Calculated properties

An atomically thin sheet of 1T-SnSSe (3 layers thick) was studied in PBE+D3(BJ) (remark: doubtful), where its ionization energy equals 5.65 eV.

A sheet of SnPtS4 (C2/m) (2 layers) was studied in PBE+D3(BJ), where its ionization energy equals 5.99 eV.

trigonal Bi2 Ca1 Mg2 (0001) (P-3m1) (22.8 Å thick film) was studied in PBE, where its ionization energy equals 3.75 eV.

Within PBE, the (010) surface of TiO2 (Pnma) (5.7 Å film) is found to have an ionization energy of 7.80 eV. As measured, TiO2 (phase not stated) has an ionisation energy of 7.3 eV.